Computed values

When N at a vacancy trap site in Pt in #225 (N adjacent to 4 Pt, relative to the vacancy-free host and N2 gas) is calculated with r2SCAN+rVV10 on rescaled r2SCAN geometries (remark: not checked against measurements; run without spin, though r2SCAN would give the crystal moments; a site further from the vacancy may bind it more), the heat of solution without zero-point correction is 2.55 eV and the energy of solution corrected for zero-point vibrations using r2SCAN frequencies is 2.60 eV.